Computed values

* rhombohedral scandium gallium aluminum oxide ScGaAl2O6 (R3, rhombohedral), biaxially strained by +2.4% in the (10-10) plane: CHGNet 0.3.0 (machine-learned potential) volume 10 Å³/atom
* trigonal ordered W0.5Mo0.5N (P3m1, trigonal), biaxially strained by -4.5% in the (0001) plane: DFT (PBEsol) volume 11 Å³/atom